DFT results

r²SCAN predicts that H interstitial defect in a low-density amorphous InGaZnO₄ network (5.24 g cm⁻³) (mean over O sites bonded to 1 In + 2 Ga + 1 Zn) (remark: a learned potential made the glass; not checked against measurements) has a site energy relative to the O-site mean in charge state +1 of 0.29 eV.

r²SCAN gives an O vacancy in amorphous In-Ga-Zn oxide (In:Ga:Zn = 2:1:1) (mean over O sites bonded to 1 In + 3 Zn) (remark: a learned potential made the glass; not checked against measurements) a site energy relative to the O-site mean in charge state +2 of 0.06 eV.

r²SCAN gives interstitial H in amorphous In-Ga-Zn oxide (In:Ga:Zn = 2:1:2) (mean over O sites bonded to 1 In + 3 Zn) (remark: a learned potential made the glass; not checked against measurements) a site energy relative to the O-site mean in charge state +1 of -0.15 eV.